CuMgS2 (P-4m2, no. 115) by PET-OMat-S (machine-learned potential) → bulk modulus 65 GPa
NiAuSn8 (C222, no. 21) by PBEsol → bulk modulus 65 GPa
Pd3Pt2NiGe3 (Pm, no. 6) by MACE-MPA-0 (machine-learned potential) → bulk modulus 163 GPa
ScRuNi2O6 (R3, no. 146) by PET-OMat-S (machine-learned potential) (remark: not the ground state) → bulk modulus 171 GPa
Li4GeSiSe6 (Cm) by PET-OMat-S (machine-learned potential) → bulk modulus 29 GPa
Pt by EAM (force field) → bulk modulus 281 GPa [experiment: bulk modulus = 278.3 GPa (300 K)]
AuCuSn2 (P-6m2) by PET-OMat-S (machine-learned potential) → bulk modulus 71 GPa
Cd3HgS2Se2 (Pmm2, no. 25) by PET-OMat-S (machine-learned potential) → bulk modulus 48 GPa